{"compound": "transition state 1 in the aqueous-phase Sn–O scission of the SnO model cluster Sn(OH)-OSnOH by HCl", "system": "3 further explicit waters, etchant at 1 mol/L, its parts already together, a path on which the metal first binds the new group; at this point: Sn-Cl forms, Sn-O breaks and H transfer", "method": "ωB97M-V/SMD//B3LYP-D4", "Wiberg bond order between the central Sn and the leaving O": 0.49, "charge of the central Sn in Knizia's intrinsic atomic orbital scheme [e]": 1.10, "leaving O atom charge (IAO) [e]": -0.86, "Sn-Cl Wiberg bond order (forming bond)": 0.21}